Task: estimate the r2SCAN meta-GGA result for the (02-21) surface of B13C2 (R-3m).
Answer: work function 5.00 eV